Calculated properties

formula, system, theory, remark, result
unsupported 8-cation-layer (011) slab cleaved from ferroelectric o-ZrO2 (Pca21), "polar axis c, with 3 HCl taken up on each face per 38 Å² cell", r²SCAN+rVV10, not checked against measurements; it may have no barrier to the lower form; only metastable, change from the bulk in the spacing between cation layers 1 and 2 (counted from the polarization's positive face) -9.2 %; change from the bulk in the spacing between cation layers 2 and 3 (counted from the polarization's positive face) 4.3 %; change from the bulk in the spacing between cation layers 3 and 4 (counted from the polarization's positive face) -0.1 %; change from the bulk in the spacing between cation layers 4 and 5 (counted from the polarization's positive face) 2.4 %; change from the bulk in the spacing between cation layers 5 and 6 (counted from the polarization's positive face) -1.5 %; change from the bulk in the spacing between cation layers 6 and 7 (counted from the polarization's positive face) 7.0 %
a free-standing (110) film of 7 cation layers cut from polar orthorhombic (Pca21) HfO2, "polar axis c, bare", r²SCAN+rVV10, this method missed its lab check, change from the bulk in the spacing between cation layers 1 and 2 (counted from the face with the higher vacuum level) -11.3 %; change from the bulk in the spacing between cation layers 2 and 3 (counted from the face with the higher vacuum level) 6.0 %; change from the bulk in the spacing between cation layers 3 and 4 (counted from the face with the higher vacuum level) -0.7 %; change from the bulk in the spacing between cation layers 4 and 5 (counted from the face with the higher vacuum level) -2.8 %; change from the bulk in the spacing between cation layers 5 and 6 (counted from the face with the higher vacuum level) 6.9 %; change from the bulk in the spacing between cation layers 6 and 7 (counted from the face with the higher vacuum level) -16.8 %
unsupported 8-cation-layer (110) slab cleaved from ferroelectric o-Hf0.5Zr0.5O2 (Pca21), "polar axis c, Hf and Zr in alternate planes, with 3 H2O taken up on each face per 37 Å² cell", r²SCAN+rVV10, not checked against measurements, "change from the bulk in the spacing between cation layers 1 and 2 (counted from the surface, mean of both faces) 2.5 %; change from the bulk in the spacing between cation layers 2 and 3 (counted from the surface, mean of both faces) -1.5 %; change from the bulk in the spacing between cation layers 3 and 4 (counted from the surface, mean of both faces) 1.7 %; change from the bulk in the spacing between cation layers 4 and 5 (counted from the surface, mean of both faces) -0.9 %"